At the DFT (PBEsol) level, Cs2KMoBr4F2 [I4/mmm] (remark: doubtful: the cell and its end members may not have kept one structure) shows an E_mix (ref. Cs₂KMoBr₆ and Cs₂KMoF₆, both Fm3̄m) of 17.70 meV/atom.